## Y₅Si (C2/m)
GGA-PBEsol results
density of states within about 0.2 eV of the Fermi energy: 1.313 states/eV per atom

## LiPd₇ (Fm3̄m)
HSE06 hybrid DFT results
remark: without LO-TO splitting
ω_max(Γ): 316 cm-1